Calculated properties

| compound | symmetry | functional | formation energy per atom [eV per atom] |
|---|---|---|---|
| Al2Rh3Fe | P4/mmm | DFT (r2SCAN) | -0.9 |
| Cs2UI6 | Fm-3m | DFT (r2SCAN) | -1.6 |